Computed values

A gain peak (mostly the antisymmetric N-C stretch of CH3 bonded to N; the higher in wavenumber of 2 such) in the infrared difference spectrum (after less before, reacting groups only, field normal to the surface, 20 cm-1 line width) of the step O-H* + HfCp(NMe2)3 → O-Hf(NMe2)3* + CpH on α-cristobalite SiO2(101) with 4.9 single silanols per nm² (1.6 nm² cell) was studied in r²SCAN+rVV10 (remark: not checked against measurements; the product may have lower forms), where its ΔI_IR gained per cell (equal-height single line) equals 27 km/mol.
A gain peak (mostly the symmetric C-H stretch of CH3 bonded to N; the lower in wavenumber of 2 such) in the infrared difference spectrum (after less before, reacting groups only, field normal to the surface, 20 cm-1 line width) of the step O-H* + Hf(NMe2)4 → O-Hf(NMe2)3* + HNMe2 on Si0.5Ge0.5(100) bearing OH at the Si end and H at the Ge end of each dimer, zigzagging along the dimer row (1.2 nm² surface cell) was studied in r²SCAN+rVV10 (remark: not checked against measurements; one random arrangement of the alloy; the product may have lower forms), where its ΔI_IR gained per cell (equal-height single line) equals 35 km/mol.